DFT results

formula & case & method & remark & interlayer shear mode of rigid layers [cm-1] & interlayer breathing mode of rigid layers [cm-1] \\
\hline
bilayer of PtSSe (S-Pt-Se from the bottom) on PtSSe (Se-Pt-S from the bottom) in AcB AcB stacking & sites labeled bottom to top, uppercase for anions and lowercase for cations & optB86b-vdW & not checked against measurements & 31.4 & 30.2 \\
parallel bilayer of Bi2SeTe2 in AbCaB CaBcA stacking & sites labeled bottom to top, uppercase for anions and lowercase for cations & rev-vdW-DF2 & not checked against measurements & 13.6 & 18.1 \\